{"formula": "the gas-phase dissociation InMe(O2CH)⁻ → InMe + O2CH⁻", "xc": "ωB97M-V//ωB97X-D3(BJ)", "remark": "not checked against measurements", "dissociation energy at 0 K [eV]": 1.44}
{"formula": "SiH adlayer on the Si-terminated WSi₂(112) surface (tetragonal phase)", "case": "1.24 nm² surface supercell", "xc": "rev-vdW-DF2", "remark": "the surface itself rearranges", "work function (12.1 per nm²) [eV]": 4.45, "mean Bader charge per adsorbate (12.1 per nm²) [e]": -0.01}
{"formula": "pristine monoclinic ZrO₂(-111)", "case": "reacted Si2H6 (split into SiH3 (on O) and SiH3 (on Zr)), θ = 0.75 nm⁻²", "xc": "r2SCAN on r2SCAN+rVV10 geometries", "remark": "other products may be lower", "shift of the vacuum level by the adsorbate (relative to the adsorbate-free surface) [eV]": 0.22}
{"formula": "substitutional Ag at a lattice site 3.9 Å below the stepped Ru(10-15) surface", "xc": "r2SCAN+rVV10 on rescaled rev-vdW-DF2 geometries", "remark": "the same calculation in rev-vdW-DF2 missed its lab check on pure metals", "substitution energy (Ag taken from solid Ag, Ru returned to solid Ru) [eV]": 1.75}
{"formula": "AlAs", "case": "interstitial H complexed with a substitutional Si impurity at the Al site, global-minimum configuration found for each charge state", "xc": "DFT-HSE06", "remark": "the pair may not be bound; not checked against measurements", "transition level above valence band (+2/0) [eV]": 0.53, "pressure coefficient of the transition level's height above the valence band (+2/0) [meV/GPa]": -30, "pressure coefficient of the transition level's depth below the conduction band (+2/0) [meV/GPa]": 9}
{"formula": "2H-MoS₂", "sg": "P6₃/mmc, #194", "case": "substitutional Ta impurity at the Mo site, 2H polytype, at the measured lattice, charge -1, atom: Mo with 6 S at 2.40 to 2.41 Å, 3.2 Å from the defect", "xc": "r2SCAN ΔSCF", "remark": "such values missed their lab check, which had only other elements", "core-level Mo 3d binding-energy shift (relative to the perfect crystal) [eV]": -0.51, "initial-state part of the Mo 3d shift (relative to the perfect crystal) [eV]": -0.50, "final-state (screening) part of the Mo 3d shift (relative to the perfect crystal) [eV]": -0.01}
{"formula": "TiN(111), with a full layer of NH in the places of the next N", "case": "reaction N-H* + Hf(NMe2)4 → N-Hf(NMe2)3* + HNMe2 (first ligand exchange), surface cell area 0.93 nm²", "xc": "rev-vdW-DF2//r2SCAN+rVV10", "remark": "not checked against measurements", "adsorption energy before reaction (negative if bound) [eV]": -0.77, "reaction energy (from the separated reactants to the separated products) [eV]": -0.67, "reaction energy (from the separated reactants to the separated products, at the best site found) [eV]": -1.24, "reaction energy (from the separated reactants to the adsorbed products, before desorption) [eV]": -0.02}
{"formula": "decomposition of adsorbed CH₂NH₂ to adsorbed CH₂ and NH₂ over the Mo/N-terminated (001) surface of β-Mo₂N", "xc": "RPBE//rev-vdW-DF2", "remark": "the program warned about an electronic state", "activation barrier from the adsorbed reactant [eV]": 1.27}
{"formula": "amorphous In-Ga-Zn-O (In:Ga:Zn = 1:3:2)", "case": "O atom (bonded to 1 In, 1 Ga and 1 Zn; 3.66 Å from the defect) at interstitial H (charge -1; as H on metal; nearest metals Zn at 1.8 Å, In at 1.9 Å, Ga at 2.7 Å, In at 3.2 Å and Ga at 3.2 Å)", "xc": "HSE06 on r2SCAN geometries", "remark": "such values missed their lab check; a learned potential made the glass; usually not the lowest form at this charge", "quadrupole coupling C_Q of ¹⁷O [MHz]": 5.67}
{"formula": "TiAl₃", "sg": "I4/mmm, #139", "case": "Au diffusing by the vacancy mechanism, substitutional on the Al site, paired with V_Al", "xc": "PBEsol on r2SCAN geometries", "remark": "the same calculation in r2SCAN missed its lab check", "activation energy of diffusion at a fixed vacancy concentration [eV]": 0.98}
{"formula": "tetragonal MgF₂", "case": "substitutional Ge impurity at the Mg site", "xc": "DD-RSH-CAM", "remark": "the host's gap may be too wide", "transition level above valence band (+2/0) [eV]": 8.25, "transition level below conduction band (+2/0) [eV]": 5.95, "transition level above valence band (0/-1) [eV]": 11.90, "transition level below conduction band (0/-1) [eV]": 2.30, "transition level above valence band (-1/-2) [eV]": 13.02, "transition level below conduction band (-1/-2) [eV]": 1.18}
{"formula": "diamond (C)", "case": "migration of the As interstitial, path: the lowest for long-range travel, charge +1", "xc": "DFT-PBEsol", "remark": "a change of spin could lower the barrier", "migration barrier [eV]": 7.71}
{"formula": "the transition state in the aqueous cleavage of the Ge-Ge bond of GeH2(GeH3)-GeH3 (a cluster model of germanium) by HCl", "case": "3 further explicit waters, etchant at 1 mol/L, its parts already together, direct path with no adduct; at this point: Ge-Cl forms, Ge-Ge breaks and 2 H transfers", "xc": "ωB97M-V/SMD//B3LYP-D4", "Ge-Ge Wiberg bond order (bond to the leaving group)": 0.09, "intrinsic atomic orbital charge on the central Ge [e]": 0.46, "intrinsic atomic orbital charge on the leaving Ge [e]": -0.22, "Ge-Cl Wiberg bond order (forming bond)": 0.73}
{"formula": "gas-phase dissociation (SiH2O)3 → H5O3Si3 (SMILES O1[SiH]O[SiH2]O[SiH2]1) + H", "case": "parent molecule: cyclotrisiloxane", "xc": "r2SCAN-D4//ωB97X-D3(BJ)", "remark": "not checked against measurements", "bond dissociation energy at 0 K [eV]": 3.81}
{"formula": "gas-phase reaction [BeEt2]2 → 2 BeEt2", "xc": "ωB97M-V//PBE0-D3(BJ) in PySCF", "remark": "not checked against measurements", "dissociation enthalpy at 298 K [kJ/mol]": 94.8}
{"formula": "gas-phase reaction SiBr(CH3)3 → Si(CH2)(CH3)2 + HBr", "xc": "transition-state theory on r2SCAN-D4//PBE0-D3(BJ) with Lindemann falloff", "remark": "the same calculation in ωB97M-V missed its lab check on main-group rates; the saddle lies below the separated products", "log10 of the rate constant in s⁻¹ (300 °C, in 100 Pa of N2)": -12.0}